First-principles data

* ordered CrTa0.5Nb0.5C2 (R-3m), R-3m ordered phase, 20% dissimilar pairs: DFT (r2SCAN) density 8.719 g/cm³, mean distance to the nearest neighbour 2.152 Å, lattice constant a 3.103 Å, lattice constant c 58.36 Å
* nickel oxide (I4/m): DFT-PBEsol density 5.992 g/cm³, mean distance to the nearest neighbour 1.854 Å, lattice constant a 6.719 Å, lattice constant c 3.668 Å, mean distance from the Ni site to its 4 nearest neighbours 1.887 Å; vs measured: NiO (bunsenite, Fm-3m): density 6.67 g/cm³
* C15 ScAl2: DFT-PBEsol density 3.078 g/cm³, mean distance to the nearest neighbour 2.815 Å, lattice constant a 7.530 Å, mean distance from the Sc site to its 16 nearest neighbours 3.156 Å; vs measured: density 3.017 g/cm³ (X-ray density), a = 7.579 Å (MgCu2 type)
* Pd2Ni3In3 (P-62m): DFT (r2SCAN) density 9.429 g/cm³, mean distance to the nearest neighbour 2.541 Å, lattice constant a 6.371 Å, lattice constant c 3.675 Å, mean distance from the Ni site to its 12 nearest neighbours 2.884 Å
* defect chalcopyrite HgGa2Se4 (I-4): DFT (r2SCAN) density 5.947 g/cm³, mean distance to the nearest neighbour 2.460 Å, lattice constant a 5.811 Å, lattice constant c 10.85 Å, mean distance from the Se site to its 3 nearest neighbours 2.509 Å; vs measured: density 6.18 g/cm³ (defect chalcopyrite), a = 5.715, c = 10.78 Å (defect chalcopyrite, 298 K)
* CaPt3Si2 (P6/mmm): DFT (r2SCAN) density 11.11 g/cm³, mean distance to the nearest neighbour 2.606 Å, lattice constant a 5.579 Å, lattice constant c 3.779 Å, mean distance from the Pt site to its 8 nearest neighbours 2.636 Å
* ordered PbS0.625Se0.375 (C2/m), C2/m ordered phase, 38% dissimilar pairs: DFT (r2SCAN) density 7.699 g/cm³, mean distance to the nearest neighbour 2.998 Å, lattice constant a 18.66 Å, lattice constant b 4.277 Å, lattice constant c 14.20 Å, β of the conventional cell 128.5 °
* ordered Cs0.5K1.5S (I-42d): hybrid DFT (HSE06) density 2.339 g/cm³, mean distance to the nearest neighbour 3.247 Å, lattice constant a 7.648 Å, lattice constant c 15.26 Å